Simulation summary

Calculations on BaSbSe2F (P-1) with Boltzmann equation in r2SCAN+rVV10 yield a r2SCAN BTE coherent share of κ_lat at room temperature of 12.73 %, a mean phonon Γ/ω at room temperature (r2SCAN BTE) of 2.18 % and an average lattice thermal conductivity at room temperature from the Boltzmann transport equation with r2SCAN of 1.11 W/(m K).
Calculations on Ho3ScO6 (R-3) with Boltzmann equation in r2SCAN yield a r2SCAN BTE coherent share of κ_lat at room temperature of 2.97 %, a κph anisotropy ratio (max/min, 300 K, r2SCAN-BTE) of 1.14, a lowest directional κL at room temperature (r2SCAN) of 11.35 W/(m K), a mean phonon Γ/ω at room temperature (r2SCAN BTE) of 1.45 % and an average lattice thermal conductivity at room temperature from the Boltzmann transport equation with r2SCAN of 12.41 W/(m K).
With Boltzmann equation in r2SCAN, we obtain for ferroelectric lithium metatantalate (R3c) a r2SCAN BTE coherent share of κ_lat at room temperature of 6.28 %, a κph anisotropy ratio (max/min, 300 K, r2SCAN-BTE) of 1.40, a lowest directional κL at room temperature (r2SCAN, phonon BTE) of 5.92 W/(m K), a mean phonon Γ/ω at room temperature (r2SCAN BTE) of 2.59 % and a κl,avg at room temperature (r²SCAN) of 6.71 W/(m K). As measured, it has a thermal conductivity of 4.4 W/(m K) (trigonal).
With Boltzmann equation in r2SCAN, we obtain for dilead trioxide (P21/c) a r2SCAN BTE coherent share of κ_lat at room temperature of 19.01 %, a κph anisotropy ratio (max/min, 300 K, r2SCAN-BTE) of 1.22, a lowest directional κL at room temperature (r2SCAN, phonon BTE) of 1.77 W/(m K), a mean phonon Γ/ω at room temperature (r2SCAN BTE) of 3.57 % and a κl,avg at room temperature (r²SCAN) of 2 W/(m K).
With Boltzmann equation in r2SCAN+rVV10, we obtain for Cd3Te2S (P3m1) a r2SCAN BTE coherent share of κ_lat at room temperature of 3.00 %, a κph anisotropy ratio (max/min, 300 K, r2SCAN-BTE) of 1.14, a lowest directional κL at room temperature (r2SCAN, phonon BTE) of 2.85 W/(m K), a mean phonon Γ/ω at room temperature (r2SCAN BTE) of 2.90 % and an average lattice thermal conductivity at room temperature from the Boltzmann transport equation with r2SCAN of 3.11 W/(m K).
With Boltzmann equation in r2SCAN, we obtain for Hg2GeSiP4 (I-4) a r2SCAN BTE coherent share of κ_lat at room temperature of 2.00 %, a κph anisotropy ratio (max/min, 300 K, r2SCAN-BTE) of 1.13, a lowest directional κL at room temperature (r2SCAN, phonon BTE) of 2.39 W/(m K), a mean phonon Γ/ω at room temperature (r2SCAN BTE) of 1.20 % and a κl,avg at room temperature (r²SCAN) of 2.6 W/(m K).
With Boltzmann equation in r2SCAN, we obtain for silver sesquioxide (Fdd2) a r2SCAN BTE coherent share of κ_lat at room temperature of 1.60 %, a κph anisotropy ratio (max/min, 300 K, r2SCAN-BTE) of 2.58, a lowest directional κL at room temperature (r2SCAN, phonon BTE) of 12.96 W/(m K), a mean phonon Γ/ω at room temperature (r2SCAN BTE) of 0.54 % and a κl,avg at room temperature (r²SCAN) of 23.5 W/(m K).
With Boltzmann equation in r2SCAN, we obtain for Ruddlesden-Popper dibarium stannate a r2SCAN BTE coherent share of κ_lat at room temperature of 3.45 %, a κph anisotropy ratio (max/min, 300 K, r2SCAN-BTE) of 1.33, a lowest directional κL at room temperature (r2SCAN, phonon BTE) of 5.01 W/(m K), a mean relative phonon linewidth at room temperature (r2SCAN) of 2.3 % and a κl,avg at room temperature (r²SCAN) of 6.11 W/(m K).
Calculations on aluminium arsenite (R-3) with Boltzmann equation in r2SCAN+rVV10 yield a r2SCAN BTE coherent share of κ_lat at room temperature of 0.94 %, a mean phonon Γ/ω (r2SCAN+vdW, 300 K) of 0.9 % and an average lattice thermal conductivity at room temperature from the Boltzmann transport equation with r2SCAN of 38.30 W/(m K).
Calculations on Cu2TeSe3 (Cc) with Boltzmann equation in r2SCAN yield a r2SCAN BTE coherent share of κ_lat at room temperature of 18.56 %, a κph anisotropy ratio (max/min, 300 K, r2SCAN-BTE) of 1.37, a lowest directional κL at room temperature (r2SCAN, phonon BTE) of 0.82 W/(m K), a mean phonon Γ/ω at room temperature (r2SCAN BTE) of 7.95 % and an average lattice thermal conductivity at room temperature from the Boltzmann transport equation with r2SCAN of 0.92 W/(m K).
Calculations on Na5BiO5 (C2/m) with Boltzmann equation in r2SCAN yield a r2SCAN BTE coherent share of κ_lat at room temperature of 6.71 %, a κph anisotropy (most conductive over least conductive direction) at room temperature in r2SCAN of 1.84, a lowest directional κL at room temperature (r2SCAN) of 3.74 W/(m K), a mean relative phonon linewidth at room temperature (r2SCAN) of 2.3 % and an average lattice thermal conductivity at room temperature from the Boltzmann transport equation with r2SCAN of 5.14 W/(m K).
With Boltzmann equation in r2SCAN, we obtain for MgZnS2 (P-4m2) a r2SCAN BTE coherent share of κ_lat at room temperature of 0.53 %, a κph anisotropy ratio (max/min, 300 K, r2SCAN-BTE) of 1.26, a lowest directional κL at room temperature (r2SCAN, phonon BTE) of 15.00 W/(m K), a mean phonon Γ/ω at room temperature (r2SCAN BTE) of 0.96 %, an average lattice thermal conductivity at room temperature from the Boltzmann transport equation with r2SCAN of 17.61 W/(m K) and a r²SCAN κl,avg at room temperature and grain size d = 20 nm of 4.56 W/(m K).
Calculations on In2(CN2)3 (R-3c) with Boltzmann equation in r2SCAN yield a r2SCAN BTE coherent share of κ_lat at room temperature of 9.45 %, a κph anisotropy ratio (max/min, 300 K, r2SCAN-BTE) of 1.93, a lowest directional κL at room temperature (r2SCAN, phonon BTE) of 3.41 W/(m K), a mean relative phonon linewidth at room temperature (r2SCAN) of 2.5 % and a κl,avg at room temperature (r²SCAN) of 4.47 W/(m K).
Calculations on AgZn3InS5 (P1) with Boltzmann equation in r2SCAN yield a r2SCAN BTE coherent share of κ_lat at room temperature of 3.92 %, a κph anisotropy (most conductive over least conductive direction) at room temperature in r2SCAN of 1.19, a lowest directional κL at room temperature (r2SCAN) of 3.62 W/(m K), a mean relative phonon linewidth at room temperature (r2SCAN) of 1.8 % and an average lattice thermal conductivity at room temperature from the Boltzmann transport equation with r2SCAN of 3.89 W/(m K).
With Boltzmann equation in r2SCAN, we obtain for thorium titanate (C2/c) a r2SCAN BTE coherent share of κ_lat at room temperature of 14.06 %, a κph anisotropy (most conductive over least conductive direction) at room temperature in r2SCAN of 1.76, a lowest directional κL at room temperature (r2SCAN) of 3.18 W/(m K), a mean relative phonon linewidth at room temperature (r2SCAN) of 3.0 % and an average lattice thermal conductivity at room temperature from the Boltzmann transport equation with r2SCAN of 4.24 W/(m K).
With Boltzmann equation in r2SCAN+rVV10, we obtain for chalcopyrite ZnGeSb2 a r2SCAN BTE coherent share of κ_lat at room temperature of 0.85 %, a κph anisotropy ratio (max/min, 300 K, r2SCAN-BTE) of 1.04, a lowest directional κL at room temperature (r2SCAN, phonon BTE) of 16.27 W/(m K), a mean phonon Γ/ω at room temperature (r2SCAN BTE) of 0.63 % and an isotropically averaged lattice contribution to the thermal conductivity at room temperature (vdW-corrected r2SCAN) of 16.7 W/(m K).
With Boltzmann equation in r2SCAN+rVV10, we obtain for ZrGeTe4 (Cmc21) a r2SCAN BTE coherent share of κ_lat at room temperature of 1.00 %, a κph anisotropy ratio (max/min, 300 K, r2SCAN-BTE) of 7.31, a lowest directional κL at room temperature (r2SCAN+vdW) of 1.01 W/(m K), a mean phonon Γ/ω (r2SCAN+vdW, 300 K) of 1.4 % and an average lattice thermal conductivity at room temperature from the Boltzmann transport equation with r2SCAN of 3.70 W/(m K).
With Boltzmann equation in r2SCAN, we obtain for orthorhombic Sr2ScGaO5 a r2SCAN BTE coherent share of κ_lat at room temperature of 18.94 %, a κph anisotropy ratio (max/min, 300 K, r2SCAN-BTE) of 1.03, a lowest directional κL at room temperature (r2SCAN) of 3.05 W/(m K), a mean phonon Γ/ω at room temperature (r2SCAN BTE) of 3.25 % and an average lattice thermal conductivity at room temperature from the Boltzmann transport equation with r2SCAN of 3.11 W/(m K).
With Boltzmann equation in r2SCAN, we obtain for cuspidine-type Gd4Ga2O9 a r2SCAN BTE coherent share of κ_lat at room temperature of 20.00 % and a mean relative phonon linewidth at room temperature (r2SCAN) of 3.3 %.
With Boltzmann equation in r2SCAN, we obtain for Mg2Ge3O8 (C2/m) a r2SCAN BTE coherent share of κ_lat at room temperature of 2.52 %, a κph anisotropy ratio (max/min, 300 K, r2SCAN-BTE) of 1.71, a lowest directional κL at room temperature (r2SCAN, phonon BTE) of 14.28 W/(m K), a mean phonon Γ/ω at room temperature (r2SCAN BTE) of 1.39 % and a κl,avg at room temperature (r²SCAN) of 19.04 W/(m K).
With Boltzmann equation in r2SCAN+rVV10, we obtain for RbSn3As3 (Pnma) a r2SCAN BTE coherent share of κ_lat at room temperature of 5.51 %, a ratio of the largest to the smallest principal lattice thermal conductivity at room temperature in r2SCAN with van der Waals interactions of 7.81, a lowest directional κL at room temperature (r2SCAN+vdW) of 0.45 W/(m K), a mean phonon Γ/ω (r2SCAN+vdW, 300 K) of 1.1 % and an average lattice thermal conductivity at room temperature from the Boltzmann transport equation with r2SCAN of 1.61 W/(m K).
With Boltzmann equation in r2SCAN, we obtain for wurtz-stannite AgCd2GaS4 a r2SCAN BTE coherent share of κ_lat at room temperature of 5.36 %, a κph anisotropy ratio (max/min, 300 K, r2SCAN-BTE) of 1.12, a lowest directional κL at room temperature (r2SCAN, phonon BTE) of 1.81 W/(m K), a mean phonon Γ/ω at room temperature (r2SCAN BTE) of 2.21 % and a κl,avg at room temperature (r²SCAN) of 1.93 W/(m K).
Calculations on ZnGeTeO6 (P312) with Boltzmann equation in r2SCAN yield a r2SCAN BTE coherent share of κ_lat at room temperature of 3.20 %, a κph anisotropy ratio (max/min, 300 K, r2SCAN-BTE) of 1.62, a lowest directional κL at room temperature (r2SCAN, phonon BTE) of 5.52 W/(m K), a mean phonon Γ/ω at room temperature (r2SCAN BTE) of 1.61 % and a κl,avg at room temperature (r²SCAN) of 7.8 W/(m K).
With Boltzmann equation in r2SCAN, we obtain for Sr4LaO(BO3)3 (Cm) a r2SCAN BTE coherent share of κ_lat at room temperature of 32.00 %, a κph anisotropy (most conductive over least conductive direction) at room temperature in r2SCAN of 1.33, a lowest directional κL at room temperature (r2SCAN) of 1.03 W/(m K), a mean relative phonon linewidth at room temperature (r2SCAN) of 5.6 % and an average lattice thermal conductivity at room temperature from the Boltzmann transport equation with r2SCAN of 1.17 W/(m K).
Calculations on Ge3Te4 (R-3m) with Boltzmann equation in r2SCAN+rVV10 yield a r2SCAN BTE coherent share of κ_lat at room temperature of 8.77 % and a mean phonon Γ/ω (r2SCAN+vdW, 300 K) of 2.6 %.
With Boltzmann equation in r2SCAN, we obtain for CdGeAsP (I212121) a r2SCAN BTE coherent share of κ_lat at room temperature of 0.75 %, a κph anisotropy ratio (max/min, 300 K, r2SCAN-BTE) of 1.10, a lowest directional κL at room temperature (r2SCAN, phonon BTE) of 7.85 W/(m K), a mean phonon Γ/ω at room temperature (r2SCAN BTE) of 1.04 % and a κl,avg at room temperature (r²SCAN) of 8.3 W/(m K).
With Boltzmann equation in r2SCAN+rVV10, we obtain for In4SnSb2Se (I-42m) a r2SCAN BTE coherent share of κ_lat at room temperature of 1.69 % and a mean phonon Γ/ω at room temperature (r2SCAN BTE) of 1.59 %.
With Boltzmann equation in r2SCAN, we obtain for K2Mg2Si2O7 (P-31m) a r2SCAN BTE coherent share of κ_lat at room temperature of 6.46 %, a κph anisotropy ratio (max/min, 300 K, r2SCAN-BTE) of 1.48, a lowest directional κL at room temperature (r2SCAN, phonon BTE) of 6.01 W/(m K), a mean phonon Γ/ω at room temperature (r2SCAN BTE) of 1.56 % and an average lattice thermal conductivity at room temperature from the Boltzmann transport equation with r2SCAN of 6.97 W/(m K).
With Boltzmann equation in r2SCAN, we obtain for tungstia (P21/c) a r2SCAN BTE coherent share of κ_lat at room temperature of 6.38 %, a κph anisotropy (most conductive over least conductive direction) at room temperature in r2SCAN of 1.82, a lowest directional κL at room temperature (r2SCAN) of 6.14 W/(m K), a mean relative phonon linewidth at room temperature (r2SCAN) of 1.7 % and an average lattice thermal conductivity at room temperature from the Boltzmann transport equation with r2SCAN of 8.53 W/(m K).
Calculations on DyZnAsO (P4/nmm) with Boltzmann equation in r2SCAN yield a r2SCAN BTE coherent share of κ_lat at room temperature of 2.64 %, a κph anisotropy ratio (max/min, 300 K, r2SCAN-BTE) of 2.72, a lowest directional κL at room temperature (r2SCAN, phonon BTE) of 2.69 W/(m K), a mean phonon Γ/ω at room temperature (r2SCAN BTE) of 2.40 % and a κl,avg at room temperature (r²SCAN) of 5.77 W/(m K).
Calculations on InAlSb2 (P-4m2) with Boltzmann equation in r2SCAN yield a r2SCAN BTE coherent share of κ_lat at room temperature of 0.21 %, a κph anisotropy ratio (max/min, 300 K, r2SCAN-BTE) of 1.30, a lowest directional κL at room temperature (r2SCAN, phonon BTE) of 14.26 W/(m K), a mean phonon Γ/ω at room temperature (r2SCAN BTE) of 0.51 % and a κl,avg at room temperature (r²SCAN) of 17.1 W/(m K).
With Boltzmann equation in r2SCAN, we obtain for CaV2O6 (Pbcn) a r2SCAN BTE coherent share of κ_lat at room temperature of 18.00 %, a κph anisotropy ratio (max/min, 300 K, r2SCAN-BTE) of 2.25, a lowest directional κL at room temperature (r2SCAN, phonon BTE) of 2.34 W/(m K), a mean phonon Γ/ω at room temperature (r2SCAN BTE) of 2.40 % and an average lattice thermal conductivity at room temperature from the Boltzmann transport equation with r2SCAN of 3.64 W/(m K).